compound & system & functional & remark & E$_{ads}$ before reaction (negative = bound) [eV] & energy of reaction between isolated reactants and isolated products [eV] & reaction energy from separated reactants to adsorbed products, before desorption [eV] & E$_{des}$ (product) [eV] \\
\hline
H-covered Si(001)-2×1, strained by +3.0% in its plane & reaction Si3H8(g) + H* → SiH3* + Si2H6(g) (exchange with a surface group; the molecule's Si atom gives one of its own H atoms to the leaving group, and takes the surface's) at a surface Si atom, 2.51 nm² cell & ωB97M-V//r2SCAN+rVV10 with a CCSD(T) cluster correction & not checked against measurements & -0.61 & -0.27 & -0.62 & 0.34 \\